DFT results

beta-GaS in P63/mmc, Ge substituting for Ga, 1 in 16
functional: rMS-RPBEl
calculated largest energy gap near the Fermi level: 0.968 eV
calculated occupied-unoccupied gap: 0.000 eV
experiment: undoped GaS (hexagonal, P63/mmc): band gap 2.59 eV (indirect)

θ-NTa in P-6m2, Zn_Ta, site fraction 1/18
functional: HSE06 hybrid DFT
mean density of states in a window of roughly ±0.4 eV centred on EF: 0.143 states/eV per atom

AgCrSrTe3 in P2_1/m
functional: r2SCAN+rVV10
formation energy per atom: -0.84 eV per atom

AlY in Pm-3m, (110) facet, thickness t = 10.1 Å
functional: r2SCAN-L
mean density of states in a window of roughly ±0.2 eV centred on EF: 0.604 states/eV per atom

Al3NbRh2, (110) thin film, roughly 8 angstroms thick, using the ordered phase's crystallographic axes, outermost aluminum atoms replaced by silver
functional: DFT (PBEsol)
mean density of states in a window of roughly ±0.2 eV centred on EF: 0.672 states/eV per atom

BaS3Sc2 in P-3m1, (11-20) facet, thickness t = 9.5 Å
functional: r2SCAN meta-GGA
E_vac − EF: 2.07 eV

Fe4CoPd2Ni in P4/mmm
functional: DFT (PBEsol)
net magnetic moment μ: 1.70 μ_B/atom

AgCaSr in I4mm, neutral Va_Ca, calculated in a cell of 27 atoms
functional: r2SCAN meta-GGA
average outward displacement of the defect's nearest neighbors: 0.347 angstrom
maximum change in position of a host atom: 2.819 angstrom

Zr3Pt3Zn2Ga in Amm2
functional: r2SCAN meta-GGA
formation energy per atom: -0.97 eV per atom

AuC2Ti4Zn in P-6m2, (11-20) facet, thickness t = 6.1 Å
functional: r2SCAN meta-GGA
mean NN distance: 2.179 angstrom
z_max − z_min of the slab's atomic positions: 4.734 angstrom
shortest nearest-neighbor distance: 1.970 angstrom

MoN in P6_3/mmc, Na_Mo (site 1 of 2), 2.78% Na substitution
functional: HSE06 hybrid DFT
mean density of states in a window of roughly ±0.4 eV centred on EF: 0.284 states/eV per atom

Ga2S3Te2 in C2/m
functional: HSE06+D3(BJ)
remark: doubtful: it includes the strain energy of another functional's geometry
formation energy per atom: -0.40 eV per atom

Ge2O8TiZr in Cmm2
functional: rigid-ion Morse (force field)
average volume per atom: 10.5 Å3/atom

Rb2CdF4 in I4/mmm
functional: r2SCAN meta-GGA
conduction-band effective mass: 0.51 m_0

A15 SnV3, Ti_Sn, 25% Ti substitution
functional: r2SCAN meta-GGA
mean density of states in a window of roughly ±0.4 eV centred on EF: 1.161 states/eV per atom

NiRh2S4 in I4_1/amd, Co_Ni, site fraction 1/4
functional: DFT-LDA
remark: doubtful: it includes the strain energy of another functional's geometry
substitution energy E_sub: 0.04 eV

B2La2N3Ni2Y in I4/mmm, C_N (next to 1 B), site fraction 1/15
functional: r2SCAN meta-GGA
substitution energy E_sub: 2.41 eV

Co4NiPt in Pmm2
functional: MACE-MPA-0 (machine-learned potential)
formation energy per atom: -0.02 eV per atom

Au2BaBiIn in I-4m2, (100) facet, thickness t = 7.0 Å
functional: PET-OMat-S (machine-learned potential)
E_surf: 0.50 J/m²

Au6CoGa6Ni2 in R3
functional: DFT (PBEsol)
formation energy per atom: -0.14 eV per atom

Hf3Zr5N8 in R-3m, Cl substituting for N (next to 3 Hf and 3 Zr), 1 in 16
functional: r2SCAN meta-GGA
length of lattice vector a: 6.509 angstrom
cell parameter along the c axis: 16.06 angstrom
average distance from the impurity site to the 6 nearest atoms: 2.550 angstrom
relative change in mean atomic volume: 3.245 %

CdHg2Te4Zn in P-4m2, neutral Hg_Zn, 32-atom cell, chemical potentials of the pure elements
functional: r2SCAN+rVV10
formation energy E_f: 0.70 eV

Ir8Nb3Ta in P1
functional: DFT (PBEsol)
average volume per atom: 15.1 Å3/atom

YZnIn6 in P4/mmm, Sn substituting for In (site 1 of 2), 1 in 24
functional: r2SCAN+SOC
remark: doubtful: it includes the strain energy of another functional's geometry
substitution energy E_sub: 0.10 eV